Calculated properties

HSE gives monoclinic Sc₆SeS₅ (#12) a calculated electronic band gap of 0.0 eV.

r²SCAN+rVV10 gives C12H13NO3S (P21) a V/N of 10 Å³/atom.

r²SCAN predicts that trigonal InRu₂O₆ (#164) has a Pugh's ratio B/G of 1.95, a longitudinal wave velocity of 6.13 km/s, a sound velocity vT (shear mode) of 3.38 km/s, a vm of 3.77 km/s, a Debye temperature (ΘD) of 489 K and a theoretical minimum κL of 1.4 W m-1 K-1.

r²SCAN predicts that orthorhombic HfZrPt (#62) has a number of electrons in occupied 5d states per Hf atom of 3.0, a Hf 5d-band center vs. EF (occupied states) of -2.74 eV, a number of electrons in occupied 4d states per Zr atom of 3.0, a Zr 4d-band center vs. EF (occupied states) of -2.26 eV, a number of electrons in occupied 5d states per Pt atom of 8.7 and a Pt 5d-band center vs. EF (occupied states) of -4.60 eV.

r²SCAN predicts that monoclinic Y₆Zn₂S (#14) has a number of electrons in occupied 4d states per Y atom of 2.2, an Y 4d-band center vs. EF (occupied states) of -1.42 eV, a number of electrons in occupied 3d states per Zn atom of 9.9, a Zn 3d-band center vs. EF (occupied states) of -7.18 eV, a number of electrons in occupied 3p states per S atom of 4.6 and a S 3p-band center vs. EF (occupied states) of -5.14 eV.

r²SCAN gives Fe7Ge3 (C2/m) a stiffness coefficient c46 of -3.6 GPa.

r²SCAN predicts that monoclinic Li₂Sr₂Al(PO₄)₃ (#14) has a number of electrons in occupied 3p states per Al atom of 0.8, an occupied Al 3p band centre relative to the VBM of -5.56 eV, a number of electrons in occupied 3p states per P atom of 1.1, an occupied P 3p band centre relative to the VBM of -4.77 eV, a number of electrons in occupied 2p states per O atom of 5.1 and an occupied O 2p band centre relative to the VBM of -2.46 eV.

r²SCAN predicts that PbCuOsO5 (C2/c) has a formation energy per atom of -1.1 eV/atom.